{"compound": "CaCo2In9", "space_group": "P6/mmm", "system": "Fe replacing Co, 1-in-6 replacement", "method": "vdW-DF3-opt2", "density of states within about 0.4 eV of the Fermi level [states/eV per atom]": 0.408}